Simulation summary

Within WC, Cd substituting for Ca in CaFeCoC2 (space group I-4m2) (1 in 5) is found to have a mean density of states in a window of roughly ±0.4 eV centred on E<sub>F</sub> of 0.409 states/eV per atom.
Within DFT-PBEsol, an In<sub>Ag</sub> center in B11 TiAg (space group P4/nmm, No. 129) (1 in 16) is found to have a mean density of states in a window of roughly ±0.4 eV centred on E<sub>F</sub> of 0.610 states/eV per atom.